First-principles data

According to ωB97X-D3(BJ), the transition state of the gas-phase silylation ZrCl4 + SiH2Cl2 → Zr(SiHCl2)Cl3 + HCl (singlet path) has an interatomic distance R(Zr-Cl) of the cleaving bond of 2.65 angstrom, a MBO of the breaking Zr–Cl bond of 0.49, an interatomic distance R(H-Si) of the cleaving bond of 2.04 angstrom, a MBO of the breaking H–Si bond of 0.20, a bond-forming Zr···Si distance of 2.76 angstrom and a MBO of the forming Zr–Si bond of 0.58.